Calculated properties

With r²SCAN+rVV10, we obtain for a 4-atom Fe cluster on monolayer WS2 (lowest heaped or upright form) a shortest Fe-Fe distance within the cluster of 2.30 Å, a shortest distance to a surface S atom of 2.14 Å, a net Bader charge on the cluster of 1.37 e, a net Hirshfeld spin moment on the cluster of 10.4 μB and an adhesion energy against the free cluster frozen in this shape (positive if bound) of 2.79 eV. Calculations on diffusion of the pair of substitutional S and a vacancy on Al sites along the Σ5 (310)[001] symmetric tilt grain boundary in CsCl-type RuAl with PBEsol (remark: not checked against measurements; the defect's lowest form includes an antisite, and might come apart; not relaxed in its magnetic state) yield a segregation energy from the same defect in bulk RuAl (negative if bound) of -2.30 eV. With r²SCAN+rVV10, we obtain for a free-standing (-111) film of 3 cation layers cut from monoclinic (P21/c) Hf0.5Zr0.5O2 (Hf and Zr in alternate planes, with 4 × (O replaced by 2 F) on each face per 44 Å² cell) (remark: the same calculation in HSE06 missed its lab check; the k-mesh can miss a band edge) an ionisation energy (from the bulk band edge, face with the higher vacuum level) of 9.59 eV and an ionisation energy (from the bulk band edge, face with the lower vacuum level) of 9.55 eV. With r²SCAN with a full core hole, we obtain for an O atom (neighbours In at 2.08 Å (which has 5 O), In at 2.18 Å (6 O), In at 2.18 Å (6 O), In at 2.25 Å (6 O)) in In-Ga-O in the amorphous phase (In:Ga at. ratio 2:1) (defect-free, melt-quenched sample 4, broadened by 1 eV, energy scale aligned to the experimental peak of ZnO) (remark: not checked against measurements; a learned potential made the glass) a peak cross-section of the O K-edge absorption (1st of 2 peaks) of 1.14 Mb and a peak cross-section of the O K-edge absorption (2nd of 2 peaks) of 0.99 Mb. With harmonic transition-state theory on RPBE//rev-vdW-DF2, we obtain for the reaction Ir(MeCp)(cod)* → Ir(MeCp)* + cod* on Ir(111) precovered with 5.0 O per nm² (1.61 nm² cell, cod: 1,5-cyclooctadiene) (remark: the barrier may be too high, as the path starts above the reactants' lowest state; DFT didn't follow the whole path; may be too fast, as any rise to the separated fragments isn't counted) a log10 of the reaction probability per collision from the gas (300 °C, if the layer doesn't block it) of -32.5. Calculations on TaCl adsorbed on the Al-terminated Al$_3$Ta(110) surface pre-covered by 8.6 C nm⁻² (supercell area of 1.4 nm²) with rev-vdW-DF2 (remark: the surface itself rearranges; the layer has a lower arrangement that the search missed; may include a further rebuilding of the surface) yield a work function change on adsorption of 0.32 eV and a highest harmonic wavenumber of the adsorbate of 355 cm-1. Calculations on a C atom (bonded to 3 H and N; one of 6 alike) of intact adsorbed SiH(NMe2)3 on surface of dried amorphous SiO$_2$, with exposed Si atoms under strain and 1.4 free OH per square nanometre (adsorbate coverage of 0.69 per nm²) with r²SCAN on r²SCAN+rVV10 geometries (remark: one small patch, and a learned potential made the glass; the surface is metastable, as it has a lower form; at best metastable, as a reacted form is lower) yield a Bader charge of C (ground state) of 0.37 e, a Bader charge of C (with the core hole, counting its charge) of -0.73 e, an adsorbate's gain of Bader electrons with the core hole (which overstates the charge transfer) of 0.07 and a range of the initial-state C 1s shifts over the like atoms (highest less lowest) of 0.59 eV. With LDA, we obtain for rs-Al$_{0.67}$Sc$_{0.33}$N with 4.17 cation% Zn and 4.17 cation% Hf (fully relaxed, single Al$_{28}$Sc$_{16}$Hf$_2$Zn$_2$N$_{48}$ SQS) (remark: the same calculation in r2SCAN+rVV10 missed its lab check) an energy relative to the wurtzite phase of 2.9 meV per formula unit. Calculations on F on O's site in amorphous In-Ga-Zn oxide (In:Ga:Zn = 1:1:2) (at an O site originally bonded to Zn at 1.93 Å, Zn at 2.01 Å, In at 2.08 Å, Zn at 2.11 Å) with HSE06 (remark: a learned potential made the glass; not checked against measurements; one site in one model; includes a lasting rearrangement of the glass) yield a Fermi level, counted upwards from the conduction band minimum, at which the ion takes two electrons and parts into a neutral O vacancy and a distant ion (charge +1) of 0.03 eV. With r²SCAN ΔSCF, we obtain for an N atom (bonded to 1 N at 1.40 Å and 4 Ti at 1.99 to 2.13 Å; 2.5 Å from the defect's centre; 0.3 Å into the electrode from the electrode's outer plane) at interstitial O (2.3 Å into the electrode from the electrode's outer plane) in a stack of monoclinic HfO2(010) between TiN(001) electrodes (remark: atoms' shifts narrowly missed their lab check; one small model of the interface; the stack has a lower, rebuilt form; includes a wider rearrangement of the stack; atoms move off their sites) a core-level N 1s binding-energy shift (relative to the same atom without the defect) of 0.97 eV. With PBEsol, we obtain for rutile TiO$_2$ codoped with 1 Zn_Ti and 2 Sb_Ti per 16 f.u. (most stable configuration found, fully relaxed cell, P1 symmetry, parent rutile axes a ≤ b, monodomain response at 0 K and fixed strain) (remark: the same calculation in r2SCAN+rVV10 missed its lab check; the rutile cell can't hold a distortion that may lower it; a very soft mode makes the permittivity uncertain along one axis; functionals disagree on whether it's polar; the cell is polar, so this may be a frozen ferroelectric's response; undoped rutile TiO2 comes out much too soft) a lowest principal static permittivity of 87.9, a middle principal static permittivity of 111 and a highest principal static permittivity of 452. Calculations on Ti diffusing by the vacancy mechanism in AlOs (Pm$\bar{3}$m) (occupying the Al lattice site, associated with a missing Al atom) with optB86b-vdW on r²SCAN geometries (remark: not checked against measurements; activation energies built on it missed their lab check) yield a migration barrier (in all three dimensions) of 4.18 eV and a top of the highest hop in which the guest moves (above the lowest guest-vacancy pair) of 4.18 eV. Calculations on the reaction SiH3CH3* → SiH2CH3* + H* on Si-terminated MnP-type RhSi(011) (axes b < a < c) precovered with 4.4 PF3 per nm² (supercell area of 1.58 nm²) with RPBE//rev-vdW-DF2 (remark: any barrier to entering the layer is left out) yield an energy of the transition state relative to the gas-phase reactant of 0.92 eV. Calculations on Au at the Ga position (Au$_{\mathrm{Ga}}$) in ordered Ga$_{0.875}$Al$_{0.125}$As (F$\bar{4}$3m) (ordered alloy, Wyckoff position 4a, coordinated by 4 As at an average distance of 2.46 Å) with DD-RSH-CAM (remark: spin-orbit coupling matters here, and is left out; may be too deep; less sure for a partly filled d or f shell) yield a transition level above valence band (-1/-2) of 0.93 eV and a transition level below conduction band (-1/-2) of 0.78 eV. With binary-encounter-Bethe (BEB) theory on G0W0 levels//ωB97X-D3(BJ), we obtain for gaseous BMe2(iPr) (name: isopropyldimethylborane) (remark: this method missed its lab check) a peak total electron-impact ionization cross section of 17.6 Å². With r²SCAN, we obtain for Li+Y co-substituted ZnO in the zinc blende structure (cation site fractions: Li 4.17%, Y 4.17%) (fully relaxed, single Zn$_{44}$Li$_2$Y$_2$O$_{48}$ SQS) (remark: the same calculation in HSE06 missed its lab check) a calculated band gap (counting any defect levels) of 1.21 eV. With r²SCAN, we obtain for P interstitial in a-Ru$_{50}$Ti$_{50}$ (seeded in the largest open-volume sites and relaxed, site-averaged) (remark: a learned potential made the glass) a Bader charge of P (at rest) of -1.07 e, a Bader volume of P (at rest) of 15.7 Å³, a magnetic moment of P (at rest) of 0 μB and a distance from P to its nearest atom (at rest) of 2.33 Å. With ωB97X-D3(BJ), we obtain for the W(CH$_3$)$_6$ + Si$_2$H$_6$ → WH(CH$_3$)$_5$ + CH$_3$SiH$_2$SiH$_3$ TS (ligand exchange, gas phase) (on the singlet surface) a W-C distance (breaking bond) of 2.57 Å, a W-C Mayer bond order (breaking bond) of 0.36, a Si-H distance (breaking bond) of 1.79 Å, a Si-H Mayer bond order (breaking bond) of 0.24, a W-H distance (forming bond) of 1.71 Å and a W-H Mayer bond order (forming bond) of 0.64. With DD-PBE0 on HSE06 geometries, we obtain for interstitial Co in α-Al2O3 (R-3c) (charge +2, spin 3/2, about Ci symmetry, nucleus: Co with 6 O at 1.98 to 1.99 Å and 2 Al at 2.25 Å, part of the defect and with the most spin) a net spin on the atom (in its Voronoi cell) of 2.641 electrons. Calculations on Cl on S's site next to a vacancy of S in zinc-blende ZnS (F-43m) (charge +1, atom: Cl with 4 Zn at 2.50 to 2.85 Å, part of the defect) with r²SCAN ΔSCF (remark: such values missed their lab check, which had only other elements) yield a core-level Cl 2p binding-energy shift (relative to Cl on S's site at charge +1) of -0.26 eV, an initial-state part of the Cl 2p shift (relative to Cl on S's site at charge +1) of -0.25 eV and a final-state (screening) part of the Cl 2p shift (relative to Cl on S's site at charge +1) of -0.01 eV. With r²SCAN+rVV10//rev-vdW-DF2, we obtain for the dissociation of adsorbed O$_3$ into adsorbed O$_2$ and O on O-precovered Ru(10$\bar{1}$5) (8.9 O atoms per nm²) (supercell area of 1.35 nm²) (remark: the same calculation in rev-vdW-DF2 missed its lab check on clean surfaces' barriers; the layer rearranges into a higher form than its reference, and a lower one may exist; the search may have missed a lower arrangement of the layer; the barrier may be far too high, as the top wasn't joined to the reactant; no saddle, as the path falls straight to the products) an energy of the proposed path's top above the separately adsorbed products of 3.08 eV. With PBEsol ΔSCF on r²SCAN+rVV10 geometries, we obtain for a surface Co atom (bonded to 7 Si, and to Mo of the adsorbate; 0.8 Å below the adsorbate-free surface's top heavy atom) beside intact adsorbed MoOCl4 on (111)-oriented CoSi$_2$ with a bare surface ending in the atomic planes Si, Co, Si (adsorbate coverage of 0.91 per nm²) (remark: its lab check passed, but had no case like this; partly dissociated, with a bond stretched by over 18%; at best metastable, as a reacted form is lower) a core-level Co 2p3/2 binding-energy shift (relative to the substrate's own line) of -0.10 eV. Calculations on an O atom (bonded to 3 Zr at 2.00 to 2.58 Å; 2.4 Å from the defect's centre; 5.4 Å into the amorphous ZrO2 from the other interface) at interstitial H (charge -1; 5.2 Å into the amorphous ZrO2 from the interface) in a stack of amorphous ZrO2 on amorphous Al2O3 with r²SCAN ΔSCF on HSE06 geometries (remark: atoms' shifts narrowly missed their lab check; one small model of the interface; includes a wider rearrangement of the stack) yield a core-level O 1s binding-energy shift (relative to the mean line inside the amorphous ZrO2 without the defect) of -0.51 eV. Calculations on Br on O's site in beta-Ga2O3 (C2/m) (on the O site with 3 Ga neighbours at a mean 1.91 Å, net spin 1 μB at charge +2 and 0 μB at charge +1) with HSE06 (remark: one charge is never the lowest (negative U)) yield a transition level above valence band (+2/+1) of 0.23 eV and a transition level below conduction band (+2/+1) of 3.98 eV.